{"formula": "YZr2Ga9", "sg": "P4/mmm", "case": "Ti replacing Zr (Ti_Zr), 1/4 substitution", "xc": "GAM", "D(E) averaged from about 0.4 eV below to about 0.4 eV above EF [states/eV per atom]": 0.415}
{"formula": "HfNb2Fe9", "sg": "R-3m", "case": "Zr substituting for Nb, 1 in 6", "xc": "optPBE-vdW", "D(E) averaged from about 0.4 eV below to about 0.4 eV above EF [states/eV per atom]": 1.236, "spin polarization ratio near the Fermi energy [%]": -12.80, "total spin moment per cell [Bohr magnetons]": 28.99, "maximum atom-resolved spin moment [Bohr magnetons]": 1.537}
{"formula": "LaPd5P", "sg": "P4/mmm", "xc": "LDA", "D(E) averaged from about 0.4 eV below to about 0.4 eV above EF [states/eV per atom]": 0.377}
{"formula": "Ca2ZnGa3Al4", "sg": "P-4m2", "xc": "r²SCAN+D4", "D(E) averaged from about 0.4 eV below to about 0.4 eV above EF [states/eV per atom]": 0.224}
{"formula": "NbW7", "sg": "P4/mmm", "case": "Mo replacing W (Mo_W) (site 4 of 4), 1/28 substitution", "xc": "r2SCAN", "D(E) averaged from about 0.4 eV below to about 0.4 eV above EF [states/eV per atom]": 0.382}
{"formula": "Ni2AgCuIn8", "sg": "P422", "case": "Au replacing Ni (Au_Ni) (site 2 of 2), 1/4 substitution", "xc": "r²SCAN+rVV10", "D(E) averaged from about 0.4 eV below to about 0.4 eV above EF [states/eV per atom]": 0.402}
{"formula": "MnPd3Al4", "sg": "P4/mmm", "xc": "PBEsol", "D(E) averaged from about 0.4 eV below to about 0.4 eV above EF [states/eV per atom]": 0.493, "spin polarization ratio near the Fermi energy [%]": -33.37, "maximum atom-resolved spin moment [Bohr magnetons]": 1.397}
{"formula": "Zr4GeP2", "sg": "P2_1/m", "xc": "optB88-vdW", "D(E) averaged from about 0.4 eV below to about 0.4 eV above EF [states/eV per atom]": 0.507}